Simulation summary

Within LC-ωPBE-D3(BJ)/SMD//B3LYP-D4 with no outer waters and a literature proton hydration energy, the ionization of aqueous H4P2O7 to H3P2O7⁻ and H⁺ (ligand, in any protonation state: pyrophosphate) (remark: the same calculation in ωB97M-V/SMD missed its lab check; the method's mean absolute error on like measurements is 3.8 log units) is found to have a dissociation constant (pKa, 25 °C) of -1.2. Mo(NtBu)2(NMe2)2 adsorbed on amorphous SiO2 with 2.1 OSiMe3 and 2.1 OH per nm² (not dissociated, surface concentration 0.69E14 cm-2) was studied in rev-vdW-DF2//r²SCAN+rVV10 (remark: not checked against measurements; one small patch, and a learned potential made the glass; the surface is metastable, as it has a lower form), where its ΔE_ads (negative means binding) equals -0.75 eV. Within r²SCAN+rVV10, the ligand transfer F* + Sn(acac)2 → acac* + SnF(acac), which hands acac to a top Hf atom (originally bonded to 5 F and 3 O) on F-terminated m-HfO2(-111) (18.3 F nm⁻²) (1.31 nm² slab cell) (remark: the starting site has a lower form; the surface is metastable, as it has a lower form) is found to have a zero-point energy contribution to the adsorption energy prior to reaction of -0.01 eV and a zero-point contribution to the reaction energy with reactants and products both at infinite separation of 0.00 eV. Within rev-vdW-DF2//r²SCAN+rVV10, the reaction Si2H6(g) + Cl* → SiH3* + SiH3Cl(g) (exchange with a surface group; the two bonds swap partners) at a surface Ge atom next to Si on Si(001)-(2×1):Cl (in-plane supercell area 2.36 nm²) (remark: not checked against measurements; includes a rearrangement after desorption) is found to have an energetic span of the reaction path, desorption included (largest rise from any state to a later one) of 2.02 eV. Within r2SCAN meta-GGA, an In atom (with a share of the trapped electrons; neighbours O at 2.05, 2.22, 2.31, 2.32 and 2.47 Å; nearest metal In at 2.84 Å; 2.14 Å from the defect) at an O vacancy (charge 0; the missing O was bonded to 3 In and 1 Zn; nearest metals In at 1.3 Å, In at 2.1 Å, Zn at 2.2 Å, In at 2.9 Å and Ga at 3.0 Å) in amorphous InGaZnO4 (remark: not checked against measurements; a learned potential made the glass; with the core hole its sign may differ) is found to have an initial-state In 1s core-level binding energy shift relative to the In average in the defect-free film of 0.36 eV and an initial-state In 1s core-level binding energy shift relative to the same atom in the defect-free structure of 0.45 eV. a Si dangling bond (backed by three O) with added F near the interface of SiO2 on Si(001) (model 4) (3.3 Å into the amorphous SiO2 from interface 1) was studied in HSE06 hybrid DFT (remark: one site in one model; its depth differs with its charge; the site was built around H, so may be tight; a lower structure may be missing; not checked against measurements), where its passivation energy relative to F2 molecules (negative if exothermic) with the Fermi level at Si midgap equals -5.87 eV and its ΔE_pass (from HF, 1/2 H2 released, E_F at Si midgap, negative if exothermic) equals -2.96 eV. A vacancy of O next to a vacancy of O in monoclinic ZrO2 (space group P21/c) (charge +1, spin 1/2, on the O site with 4 Zr at a mean 2.21 Å and the O site with 3 Zr at a mean 2.09 Å, about C1 symmetry, nucleus: Zr with 5 O at 2.03 to 2.23 Å, 3.47 Å from the atom with the most spin) was studied in DD-PBE0 on HSE06 geometries (remark: hardly checked against measurements for such a metal; the orbital term is left out, and may be large; the isotropic part lacks core polarization), where its axial hyperfine parameter b of ⁹¹Zr (defined by A∥ = a + 2b) equals -10.6 MHz. the gas-phase reaction MoOCl4 + Si(OSiH3)3 → MoCl4 + Si(O)(OSiH3)3 (second reactant: a molecular model of an E′ centre, which is a threefold Si with an unpaired electron; surface modeled: silica) was studied in ωB97X-D3(BJ), where its charge on Mo in the first product from Hirshfeld population analysis equals 0.61 e, its r_Si–O (new bond in product 2) equals 1.67 Å, its Mayer bond index for the Si-O bond formed in the second product equals 1.19 and its Hirshfeld atomic charge of silicon at the reaction centre in the second product equals 0.61 e.